Calculated properties

DFT-HSE06 predicts that potassium gold copper selenide (K2AuCuSe2) (C2/m) (biaxially strained by +1.5% in the (010) plane) has a calculated smallest direct gap of 2.459 eV, an energy relative to the unstrained cell of 2.968 meV/atom and a mean in-plane stress, positive in tension of 0.769 GPa.

evGW0@PBEsol predicts that ZnSi2O5 (C2/c) has a calculated smallest direct gap of 6.668 eV.

DFT-PBEsol predicts that calcium cadmium niobium oxide (Ca3CdNb2O9) (P-3m1) (keeping the Ca3FeNb2O9 lattice) has a calculated smallest direct gap of 2.672 eV.

BEEF-vdW predicts that Cs2BaZn2Se4 (C2/m) has a calculated smallest direct gap of 1.634 eV.

DFT-HSE06 gives Cd2Zn3Te2O3 (P1) a calculated smallest direct gap of 1.141 eV.

DFT-PBEsol gives rubidium tin oxide (Rb2Sn2O3) (R-3m) a calculated smallest direct gap of 0.951 eV.

DFT-r2SCAN predicts that Cd6S2SeTe3 (P3m1) (biaxially strained by -2.4% in the (10-10) plane) has a calculated smallest direct gap of 0.380 eV.

DFT-HSE06 predicts that lithium yttrium lutetium sulfide (Li2YLuS4) (I-4m2) has a calculated smallest direct gap of 2.950 eV and a median energy of the optical transitions of 7.125 eV.